Simulation summary

crystal	system	theory	remark	standard Gibbs energy change at 25 °C [kJ/mol]
aqueous conversion of [Fe(C2H3O2)(OH)(H2O)4] (octahedral, quintet, ligand bound by 1 carboxyl O) to [Fe(C2H3O2)(OH)(H2O)2] (square pyramidal, quintet, ligand bound by 2 carboxyl O)	balanced by liquid water; ligand, in any protonation state: acetate	ωB97M-V/SMD//B3LYP-D4 with 12 explicit outer waters and a learned potential's vibrations	not checked against measurements; unsure by about 10 kJ/mol; a structure keeps a stray imaginary mode	13.0
the aqueous conversion of [Bi(H3SiO4)(OH)(H2O)5]⁺ (distorted pentagonal bipyramidal, singlet, ligand bound by 1 O, protonated at O ×3) to [Bi(H3SiO4)(OH)(H2O)4]⁺ (pentagonal pyramidal, singlet, ligand bound by 1 O, protonated at O ×3)	balanced by liquid water; ligand, in any protonation state: silicate	r²SCAN-D4/SMD//B3LYP-D4 with no outer waters	not checked against measurements	-11.0